triclinic NiGaO3 (nickel gallium oxide) in P-1, triclinic | HSE06 | calculated min. direct gap 2.18 eV
tetragonal Ti-Nb-In compound Ti4NbIn5 in P4/mmm, tetragonal | r2SCAN | logarithmic volume derivative of the magnetic moment 4.06 | bulk modulus of elasticity 99.3 GPa